We ran r2SCAN+rVV10 with independent particles and HSE06's gap, at long wavelengths on Hf(CN2)2 (C2/c) (gap: HSE06, wavelength: 589, thickness: 500) and found that its n(0) (IPA) is 2.05 and its IPA birefringence Δn(0) in the static limit is 0.806. When SbBO3 (P21) (gap: HSE06, wavelength: 589, thickness: 500) is calculated with r2SCAN with independent particles and HSE06's gap, at long wavelengths, the n(0) (IPA) is 1.92 and the IPA birefringence Δn(0) in the static limit is 0.193. We ran r2SCAN+rVV10 with independent particles and G0W0's gap, at long wavelengths on RaTe4Th (P21, No. 4) (gap: G0W0, wavelength: 1064, thickness: 500) and found that its n(0) (IPA) is 3.82 and its IPA birefringence Δn(0) in the static limit is 1.432. We ran r2SCAN with independent particles and HSE06's gap, at long wavelengths on LiBrO3·H2O (P1, No. 1) (gap: HSE06, wavelength: 589, thickness: 500) and found that its n(0) (IPA) is 1.72 and its IPA birefringence Δn(0) in the static limit is 0.268. We ran r2SCAN with independent particles and HSE06's gap, at long wavelengths on HgAsS3 (P-1) (gap: HSE06, wavelength: 589, thickness: 500) and found that its n(0) (IPA) is 2.80 and its IPA birefringence Δn(0) in the static limit is 0.144. We ran r2SCAN with independent particles and HSE06's gap, at long wavelengths on zinc squarate (I-4, No. 82) (gap: HSE06, wavelength: 589, thickness: 500) and found that its n(0) (IPA) is 1.87 and its IPA birefringence Δn(0) in the static limit is 0.542. When BMo2O12Sb3 (P1, No. 1) (gap: G0W0, wavelength: 589, thickness: 500) is calculated with r2SCAN with independent particles and G0W0's gap, at long wavelengths, the n(0) (IPA) is 2.05 and the IPA birefringence Δn(0) in the static limit is 0.106. When KN3 (C2/m) (gap: HSE06, wavelength: 589, thickness: 500) is calculated with r2SCAN with independent particles and HSE06's gap, at long wavelengths, the n(0) (IPA) is 1.72 and the IPA birefringence Δn(0) in the static limit is 0.759. In the lab, KN3 (I4/mcm) shows a size of the birefringence of 0.14 (at 589 nm, approximate value). We ran r2SCAN with independent particles and G0W0's gap, at long wavelengths on stannous tungstate (P21/c, No. 14) (gap: G0W0, wavelength: 589, thickness: 500) and found that its n(0) (IPA) is 2.26 and its IPA birefringence Δn(0) in the static limit is 0.119. When AgCaLuS3 (C2/m, No. 12) (gap: HSE06, wavelength: 589, thickness: 500) is calculated with PBEsol with independent particles and HSE06's gap, at long wavelengths, the n(0) (IPA) is 2.65 and the IPA birefringence Δn(0) in the static limit is 0.051. When HfZrO2Se2 (R3) (gap: G0W0, wavelength: 589, thickness: 500) is calculated with r2SCAN with independent particles and G0W0's gap, at long wavelengths, the n(0) (IPA) is 2.67 and the IPA birefringence Δn(0) in the static limit is 0.000. We ran r2SCAN with independent particles and HSE06's gap, at long wavelengths on AsB2NaO6 (R-3, No. 148) (gap: HSE06, wavelength: 589, thickness: 500) and found that its n(0) (IPA) is 1.71 and its IPA birefringence Δn(0) in the static limit is 0.107. We ran r2SCAN+rVV10 with independent particles and HSE06's gap, at long wavelengths on AsCuNa2 (Cmcm, No. 63) (gap: HSE06, wavelength: 589, thickness: 500) and found that its n(0) (IPA) is 3.01 and its IPA birefringence Δn(0) in the static limit is 0.866. We ran r2SCAN+rVV10 with independent particles and HSE06's gap, at long wavelengths on Mg5TaO3N3 (Cm) (gap: HSE06, wavelength: 1550, thickness: 500) and found that its n(0) (IPA) is 2.28 and its IPA birefringence Δn(0) in the static limit is 0.219. When S2SnZn (Pnma, No. 62) (gap: HSE06, wavelength: 589, thickness: 500) is calculated with r2SCAN with independent particles and HSE06's gap, at long wavelengths, the n(0) (IPA) is 2.76 and the IPA birefringence Δn(0) in the static limit is 0.035. When ordered SnTe0.5Se0.5 (P21/m, No. 11) (gap: G0W0, wavelength: 1064, thickness: 500) is calculated with r2SCAN with independent particles and G0W0's gap, at long wavelengths, the n(0) (IPA) is 5.09 and the IPA birefringence Δn(0) in the static limit is 0.313. When ClF2Si (P-1, No. 2) (gap: HSE06, wavelength: 589, thickness: 500) is calculated with r2SCAN with independent particles and HSE06's gap, at long wavelengths, the n(0) (IPA) is 1.60 and the IPA birefringence Δn(0) in the static limit is 0.098. We ran r2SCAN+rVV10 with independent particles and r2SCAN+rVV10's gap, at long wavelengths on CsHgScSe3 (Cmcm, No. 63) (gap: own, wavelength: 2000, thickness: 500) and found that its n(0) (IPA) is 2.67 and its IPA birefringence Δn(0) in the static limit is 0.378. When BrIPd (P21/c, No. 14) (gap: HSE06, wavelength: 589, thickness: 500) is calculated with r2SCAN with independent particles and HSE06's gap, at long wavelengths, the n(0) (IPA) is 3.41 and the IPA birefringence Δn(0) in the static limit is 0.769. When calcium orthostannate (Pbam, No. 55) (gap: HSE06, wavelength: 589, thickness: 500) is calculated with r2SCAN with independent particles and HSE06's gap, at long wavelengths, the n(0) (IPA) is 1.87 and the IPA birefringence Δn(0) in the static limit is 0.034. When MgTi2Rh2Sn2 (I-42d) (gap: G0W0, wavelength: 589, thickness: 30) is calculated with r2SCAN with independent particles and G0W0's gap, at long wavelengths, the n(0) (IPA) is 4.58 and the IPA birefringence Δn(0) in the static limit is 0.082. When SnTa2O6 (C2/c) (gap: G0W0, wavelength: 589, thickness: 500) is calculated with r2SCAN+rVV10 with independent particles and G0W0's gap, at long wavelengths, the n(0) (IPA) is 2.24 and the IPA birefringence Δn(0) in the static limit is 0.135. Experimentally, it has a refractive index of 2.388 (at 589 nm, least principal value). When Ag2AsS4Tm (P2, No. 3) (gap: HSE06, wavelength: 589, thickness: 500) is calculated with PBE with independent particles and HSE06's gap, at long wavelengths, the n(0) (IPA) is 3.11 and the IPA birefringence Δn(0) in the static limit is 0.537. We ran r2SCAN+rVV10 with independent particles and HSE06's gap, at long wavelengths on Br6Li2Ti (P-31m, No. 162) (gap: HSE06, wavelength: 589, thickness: 500) and found that its n(0) (IPA) is 2.16 and its IPA birefringence Δn(0) in the static limit is 0.008.